First-principles data

1. O at the Σ9 (221)[1-10] symmetric tilt grain boundary in fcc Ir, one solute atom per 0.89 nm²: RPBE (remark: only its sign in r2SCAN was checked against measurements) Rice-Wang ΔW_sep per solute, no solute migration to a better surface site after cleavage (< 0 embrittling) -2.80 eV
2. Ta(CH3)2(NH3)Cl2* dissociation to Ta(CH3)2(NH2)Cl2* + H* over ε-TaN(10-11) with N termination: rev-vdW-DF2 (remark: this method missed its lab check; further bonds break past the saddle) forward barrier E_a,fwd, referenced to the adsorbed reactant 0.97 eV
3. F_O defect in a-In-Ga-Zn-O with a cation ratio of In:Ga:Zn = 2:1:2, where the host O had one 2.01 Å bond to Zn and three bonds to In of 2.08, 2.19 and 2.24 Å: HISS (remark: a learned potential made the glass; not checked against measurements; one site in one model) energy change on filling the oxygen vacancy from ½F2 (charge 0 before and +1 after, Fermi level at the conduction band edge, negative if favourable) -4.01 eV, energy change on filling the oxygen vacancy from ½F2 (charge +2 before and +1 after, Fermi level at the conduction band edge, negative if favourable) -5.98 eV
4. clean (001) surface of C54-TiSi2, reaction [CH3O]* + Ru(tmm)(CO)3 → [CH3O]Ru(tmm)(CO)2* + CO (Ru(tmm)(CO)3 = tricarbonyl(trimethylenemethane)ruthenium) at a full inhibitor layer of trimethoxy(propyl)silane (bound by Si(nPr)(OMe)3 → SiC5H13O2* + CH3O*; 1.3 per nm²), A = 1.57 nm² per cell: r2SCAN+rVV10 (remark: not checked against measurements; other bonds change too; the separated products may be too high; the slab has a lower form) overall energy change of reaction from isolated reactants to isolated products 1.18 eV
5. the gas-phase reaction AlBr3(SMe2) → AlBr3 + Me2S: a collision-limit estimate on r2SCAN-D4//PBE0-D3(BJ) (remark: not checked against measurements) log10 of an upper bound on the high-pressure rate constant in s⁻¹ at 200 °C 4.7, log10 of an upper bound on the high-pressure rate constant in s⁻¹ at 300 °C 7.1, log10 of an upper bound on the high-pressure rate constant in s⁻¹ at 400 °C 8.8
6. a-In–Ga–Zn–O with cation ratio In:Ga:Zn = 2:1:3, O atom (bonded to 2 In and 2 Zn; 3.39 Å from the defect) at an O vacancy (charge 0; the missing O was bonded to 1 In, 2 Ga and 1 Zn; nearest metals Ga at 1.5 Å, In at 1.9 Å, Zn at 2.0 Å, Ga at 2.4 Å and In at 3.2 Å): r2SCAN (remark: such values missed their lab check; a learned potential made the glass) oxygen-17 quadrupolar coupling C_Q -1.85 MHz, electric field gradient asymmetry parameter 0.04
7. a-In–Ga–Zn–O with cation ratio In:Ga:Zn = 1:1:2, O atom (bonded to 2 Ga and 1 Zn; 2.93 Å from the defect) at an O vacancy (charge 0; the missing O was bonded to 2 Ga and 1 Zn; nearest metals Ga at 1.6 Å, Ga at 1.6 Å, Zn at 2.4 Å, Zn at 3.2 Å and Zn at 3.6 Å): HSE06 on r2SCAN geometries (remark: such values missed their lab check; a learned potential made the glass) oxygen-17 quadrupolar coupling C_Q 4.80 MHz
8. polar dissociation of an isolated SiH2ClBr molecule to SiH2Br⁺ and Cl⁻ by electron impact: PBE0-D3(BJ)//ωB97X-D3(BJ) (remark: not checked against measurements) thermochemical threshold E_th(0 K) 8.92 eV
9. In(NMe2)3 adsorbed on α-cristobalite SiO2(101) with 4.9 single silanols per nm², coverage 0.61 per nm², reacted: InC6H20N3 (with H2 from the surface, on O): r2SCAN+rVV10 change in nonlocal dispersion energy on adsorption -0.58 eV
10. adsorption system MoO(N(CH3)2) on molybdenum (110): RPBE//rev-vdW-DF2 (remark: the same calculation in rev-vdW-DF2 missed its lab check) ΔE_f (vs. Mo(s), CH4(g), NH3(g), H2O(g), H2(g)) 1.49 eV
11. Co at the Σ3 (111)[1-10] symmetric tilt grain boundary (coherent twin) in fcc Cu, substituting for Cu, 3.01 solute atoms per nm²: PBEsol + Landauer transport (remark: the same calculation in r2SCAN missed its lab check on pure metals' clean boundaries; the solute hardly binds there; the solute's site lies off the boundary plane; the functionals differ widely on the added resistance; what a magnetic solute adds depends strongly on the functional; may not be converged) spin-up RA product 0.165 fΩ m², spin-down RA product 1.11 fΩ m²
12. fcc Rh Σ3(111)[1-10] symmetrical tilt grain boundary with C solute, Γ = 1/0.75 atoms/nm²: RPBE (remark: only its sign in r2SCAN was checked against measurements) Rice-Wang ΔW_sep per solute, no solute migration to a better surface site after cleavage (< 0 embrittling) -0.28 eV
13. adsorbate-free β-Ga2O3(010), reaction GaCl3(CO)2* + 3 H* (on O) → Ga vacancy holding 3 H + GaCl3(CO)2(g) at a top Ga atom (originally bonded to 3 O), surface area of 1.37 nm² per cell: r2SCAN+rVV10 (remark: not checked against measurements; a state may be metastable; the surface is metastable, as it has a lower form) ΔE_des of the etch product 2.95 eV
14. polar orthorhombic (Pca21) Hf0.5Zr0.5O2 with Mg on 3.12% of the cation sites and compensating vacancies on 1.56% of the O sites, (111) thin film, +3% epitaxial strain, one Zr16Hf15MgO63 SQS supercell, lowest unconstrained path found for ferroelectric switching of 32 f.u.: LDA (remark: not checked against measurements) ferroelectric switching barrier 23.6 meV per formula unit
15. Ru(0001) (clean surface), reaction HfCp(NMe2)3 → Hf(C5H5)(NMe2)2* + NMe2* (HfCp(NMe2)3 = (cyclopentadienyl)tris(dimethylamido)hafnium) at a full inhibitor layer of butanethiol (bound by BuSH → C4H9S* + ½ H2; 5.7 per nm²), lateral cell area 1.57 nm², under 10 Pa of gas: transition-state theory on rev-vdW-DF2//r2SCAN+rVV10 (remark: not checked against measurements; a surface atom is drawn up, over an unknown barrier; from a constrained structure, not a true saddle; the final products' energy is unknown; the inhibitors move aside, over an unknown barrier; with estimated vibrations) common logarithm of the net per-site reaction rate in s⁻¹ at 150 °C, competition from other reactions ignored -100.8, common logarithm of the net per-site reaction rate in s⁻¹ at 250 °C, competition from other reactions ignored -82.9, common logarithm of the net per-site reaction rate in s⁻¹ at 350 °C, competition from other reactions ignored -70.7
16. reaction in water of the HF2⁻ anion with the silicon nitride model compound Si(OH)3-N(SiH3)2 to break the Si–N bond, extra explicit waters: 3, etchant: 1 M, mechanism: associative: r2SCAN-D4/SMD//B3LYP-D4 (remark: this method missed its lab check) relative Gibbs energy of the pre-reactive complex (25 °C, separated reactants as zero) -0.2 kJ/mol, relative Gibbs energy of TS1 (Si-F formation, 25 °C, separated reactants taken as zero) 43.2 kJ/mol, relative Gibbs energy of intermediate 1 (adduct, 25 °C, separated reactants = 0) 22.8 kJ/mol, ΔG(separated reactants → TS2) at 25 °C (H transfer) 49.4 kJ/mol, Gibbs free energy of the second intermediate (adduct) relative to the separated reactants at 25 °C 17.6 kJ/mol, TS3 free energy vs. free reactants (Si-N bond rupture, 25 °C) 18.3 kJ/mol
17. alpha-aluminium oxide [R-3c, #167], O-site vacancy (V_O), total spin moment of 0 μB in the +2 charge state and 1 μB in the +1 charge state: HSE06 (remark: such values missed their lab check) emission FWHM at 0 K for electron capture in charge state +2 0.76 eV, emission linewidth at 0 K for hole capture by the +1 charge state 0.76 eV
18. gas-phase dissociative ionization e⁻ + HfCl3(OEt) → HfCl2(OEt)⁺ + Cl + 2 e⁻: r2SCAN-D4//ωB97X-D3(BJ) (remark: not checked against measurements) thermochemical threshold E_th(0 K) 12.33 eV
19. gas-phase reaction SiH3Cl → SiH2 + HCl: CCSD(T)//ωB97M-V (remark: not checked against measurements; the saddle lies below the separated products) one-step activation enthalpy at 298 K 306.3 kJ/mol
20. amorphous Al2O3 on amorphous InGaZn4O7, Zn atom (bonded to 4 O at 1.96 to 2.09 Å; 6.6 Å into the amorphous InGaZn4O7 from the interface) in a stack: r2SCAN ΔSCF on HSE06 geometries (remark: atoms' shifts narrowly missed their lab check; one small model of the interface) Zn 2p XPS peak shift towards higher binding energy from the average position inside the amorphous InGaZn4O7 -0.03 eV
21. aqueous conversion of [Fe(C6H4N3)(H2O)5]⁺ (octahedral, quintet, ligand bound by 1 ring N) to [Fe(C6H4N3)(H2O)4]⁺ (trigonal bipyramidal, quintet, ligand bound by 1 ring N), balanced by liquid water; ligand, in any protonation state: benzotriazole: r2SCAN-D4/SMD//B3LYP-D4 with no outer waters (remark: not checked against measurements) Gibbs energy change under standard-state conditions at 25 °C 12.5 kJ/mol
22. (0001) face of beta-Si3N4 carrying 6.0 NH2 and 6.0 NH groups per square nanometer, etch step (*N)2(*NH)Sn(NH2) + HF(g) + H2O(g) → (*N)2(*NH)SnF + H2O(g) + NH3(g) (HF replacing NH2, with H2O as the proton's relay; Sn in place of the reacting Si atom), simulation cell of 1.50 nm²: r2SCAN+rVV10 zero-point correction to the activation barrier (from an intermediate) 0.03 eV, zero-point energy difference, transition state minus isolated reactants 0.08 eV, ZPE correction to the coadsorption energy of both molecules before reaction 0.21 eV, zero-point contribution to ΔE_rxn from separated reactants to separated products 0.04 eV
23. the gas-phase dissociation TeHF → TeH + F: PBE0-D3(BJ)//ωB97X-D3(BJ) (remark: not checked against measurements) bond dissociation energy (BDE) at 0 K 3.28 eV
24. hexagonal zirconium boride (ZrB2) [P6/mmm, #191], Co hopping between interstitial positions: optB86b-vdW on r2SCAN geometries (remark: not checked against measurements) E_m in the (001) plane 1.45 eV, E_m (3D) 1.72 eV, relative energy of the true interstitial configuration, referenced to the most stable configuration with the atom on a host site 0.93 eV, diffusion barrier between interstitial sites, excluding paths that rest on a host atom's site 0.53 eV